compound	space group	system	theory	distance from V to its nearest atom (at the core) [Å]	Löwdin charge of V (at the core) [e]	distance of its best site from the core's centre [Å]	excess Voronoi volume of its best site in the clean core [%]
W	No. 229	V on W's site at the ⟨100⟩ edge dislocation, b = ⟨100⟩, line direction ⟨011⟩, slip plane (011), defect spacing of 8.9 Å along the line	PBEsol	2.49	0.26	1.7	-5.7